compound	system	theory	CN_eff(P)	average length of bonds to P [Å]	CN_eff(O)	average length of bonds to O [Å]
(Sc, P):Hf0.5Zr0.5O2, antipolar orthorhombic Pbca, Sc/(all cations) = 6.25%, P/(all cations) = 6.25%	stress-free, one quasi-random Hf14Zr14Sc2P2O64 cell	r2SCAN+rVV10	4.0	1.563	3.1	2.055